formula & symmetry & system & functional & remark & result \\
\hline
clean RuAl(110) surface & - & surface Ru atom (bonded to 6 Al and 4 Ru, and to N and O of the adsorbate; level with the adsorbate-free surface's top heavy atom) beside reacted NO (split into N (on Al and Ru) and O (on Al and Ru)), coverage 1.00 per nm² & RPBE ΔSCF on r2SCAN+rVV10 geometries & its lab check passed, but had no case like this; its calibration, in a metal, may not carry over; other products may be lower & core-level Ru 3d5/2 binding energy (from the Fermi level, calibrated to one measured line) 279.38 eV \\
the reaction N2* → 2 N* on Ru/Si-terminated CsCl-type RuSi(110) & - & - & rev-vdW-DF2 & not checked against measurements & reaction energy (each species adsorbed separately) 0.33 eV \\
CoSi₂(111) slab containing one Si_Co antisite defect 0.7 Å from its Si-terminated surface & - & - & RPBE on rescaled rev-vdW-DF2 geometries & the same calculation in rev-vdW-DF2 missed its lab check on pure metals; the thin clean slab is slightly more stable with its upper planes slid & substitution energy (Si taken from solid Si, Co returned to ferromagnetic solid Co) 0.94 eV; segregation energy (from the like site 3.8 Å deep, negative if this site is favored) -0.82 eV \\
gaseous RhH(CO)4⁺ & - & doublet, cation of: tetracarbonylhydridorhodium & ωB97X-D3(BJ) & - & zero-point energy 1.096 eV \\
Ir & #225 & H-O pair, with H interstitial and O substituting off-center for Ir,, 108-site supercell, 2.06 Å apart, sharing no host neighbours, H beside 3 Ir, O beside 3 Ir & DFT (r2SCAN) & not checked against measurements; may include binding to the vacancy beside O & binding energy (positive if they attract) 0.972 eV \\
clean (0001) face of Al₂O₃ in the alpha phase & - & surface Al atom (bonded to H and 3 O; 0.6 Å above the adsorbate-free surface's top heavy atom) beside reacted AlHMe2 (split into CH3Al (on O), H (on Al) and CH3 (on Al)), coverage 0.73 per nm² & r2SCAN ΔSCF on r2SCAN+rVV10 geometries & its lab check passed, but had no case like this; other products may be lower & core-level Al 2p3/2 binding-energy shift (relative to the substrate's own line) -0.87 eV; initial-state part of the Al 2p3/2 shift (relative to the substrate's own line) -1.20 eV; final-state (screening) part of the Al 2p3/2 shift (relative to the substrate's own line) 0.33 eV \\
alpha-quartz SiO₂ & - & V_O-B_Si, in its lowest form at each charge & hybrid DFT (HSE06) & not checked against measurements & change in formation energy at a hydrostatic volume change of -1.5% (charge +1, Fermi level at the valence band top) -37 meV; change in formation energy at a hydrostatic volume change of +1.5% (charge +1, Fermi level at the valence band top) 42 meV; change in formation energy at -2% biaxial strain in the (001) plane (charge +1, Fermi level at the valence band top) -77 meV; change in formation energy at +2% biaxial strain in the (001) plane (charge +1, Fermi level at the valence band top) 96 meV; change in formation energy at -1% strain under uniaxial stress along [100] in the most favourable orientation (charge +1, Fermi level at the valence band top) -70 meV; change in formation energy at +1% strain under uniaxial stress along [100] in the most favourable orientation (charge +1, Fermi level at the valence band top) 1 meV \\
monoclinic (P21/c) ZrO2 & - & clamped to the polar phase's (111) plane at +2% biaxial strain, in its own lowest orientation & r2SCAN+rVV10 & not checked against measurements & energy relative to the polar Pca21 film -13.9 meV per formula unit \\
surface reaction Ta(NH)Cl₄(a) → TaNCl₄(a) + H(a) on the N termination of ε-TaN(10-11) & - & - & harmonic transition-state theory on r2SCAN+rVV10//rev-vdW-DF2 & the same calculation in rev-vdW-DF2 missed its lab check on barriers; the barrier may be far too high, as the path may not begin at the reactant's lowest pose & log10 of the backward rate constant in s⁻¹ (300 °C, per site at unit coverages) -2.4 \\
monoclinic Hf₀.₅Zr₀.₅O₂, space group P21/c & - & clamped to the polar phase's (011) plane at +3% biaxial strain, in its own lowest orientation, one quasi-random Hf16Zr16O64 cell & r2SCAN+rVV10 & - & monoclinic angle 95.1 degrees; volume per cation site 33.46 Å³; mean in-plane stress (positive if tensile) -0.2 GPa \\
full-Heusler Ni₂ZrIn & - & r2SCAN structure & DFT (PBEsol) & - & product ρλ of resistivity and mean free path (constant mean free path) 10.6 ×10⁻¹⁶ Ω m² \\
gaseous TaO(NH2)3⁻ & - & doublet, anion of: triamidooxotantalum & ωB97X-D3(BJ) & the ion is at best metastable & lowest Hirshfeld spin population on one amido ligand 0.02; highest Hirshfeld spin population on one amido ligand 0.08 \\